Calculated properties

r2SCAN+D3(BJ) run on orthorhombic SiSe₂ in Ibam, No. 72, Cd on the Si site (Cd_{Si}), 1 of 12 replaced finished: substitutional energy = 2.41 eV
r2SCAN meta-GGA run on D022 NbPd₃, Ge on the Pd site (Ge_{Pd}) (site 1 of 2), x_Ge = 6.67% finished: cell parameter a = 3.903 Å, c-axis lattice parameter = 8.036 Å, average nearest-neighbor distance at the 12-coordinate dopant site = 2.803 Å, change in cell volume per atom = 0.236 %